r²SCAN shifted to the HSE06 gap run on Ba2NpO4 (I4/mmm, no. 139) finished: n(E ⊥ c) at 589 nm = 2.04, nc(589 nm) = 2.07
r²SCAN shifted to the HSE06 gap run on CaSmCuO3Cl (P4/nmm) finished: n(E ⊥ c) at 589 nm = 2.33, nc(589 nm) = 1.89
r²SCAN+rVV10 shifted to the HSE06 gap run on C4H12BN (P-1, no. 2) finished: index of refraction at 589 nm along a principal axis tilted 33° from a = 1.61, n at 589 nm along the indicatrix axis 36° from the crystallographic c axis = 1.63, n (λ = 589 nm, E at 43° to b) = 1.64
r²SCAN+rVV10 shifted to the HSE06 gap run on K3SnSe3 (P21/c, no. 14) finished: refractive index n along [010] at λ = 589 nm = 2.30, n at 589 nm along the indicatrix axis 10° from the crystallographic c axis = 2.30, index of refraction at 589 nm along a principal axis tilted 36° from a = 2.35